First-principles data

GGA-PBEsol gives the band of the antisymmetric C-H stretch of CH3 bonded to N (the higher in wavenumber of 2 such; 3 modes per cell) at the reacting site after the step O-H* + HfCp(NMe2)3 → O-Hf(C5H5)(NMe2)2* + HNMe2 on α-cristobalite SiO2(101) with 4.9 single silanols per nm² (1.6 nm² cell) (remark: not checked against measurements; the product may have lower forms) an infrared intensity (per cell, field normal to the surface) of 4.9 km/mol.
GGA-PBEsol gives the band of the Si-H stretch of SiH2 bonded to C and Ge (2 modes per cell) at the reacting site after the step SiH3CH3(g) → SiH2CH3* + H* (at the two atoms of one dimer (bare Si and bare Ge)) on bare Si(001) slab with the (2×1) reconstruction (supercell cross-section 2.4 nm²) (remark: not checked against measurements; the product may have lower forms; rough, from few k-points) an infrared intensity (per cell, summed over both in-plane directions) of 210 km/mol.